Simulation summary

## 6R-tantalum disulfide, point defect Br_S (site 4 of 4), sublattice concentration 1/16
PET-OMAD-S (machine-learned potential) results
remark: doubtful: it includes the strain energy of another functional's geometry
substitution energy: 0.0 eV